r²SCAN+rVV10 predicts that Ba2Ga (space group #139) has an electrons per atom (filled shells, Ba 5p) of 6.0, a band centre from the Fermi level (filled shells, Ba 5p) of -14.29 eV, an electrons per atom (filled shells, Ga 4s) of 1.8, a band centre from the Fermi level (filled shells, Ga 4s) of -5.62 eV, an electrons per atom (filled shells, Ga 4p) of 3.0 and a band centre from the Fermi level (filled shells, Ga 4p) of -1.04 eV.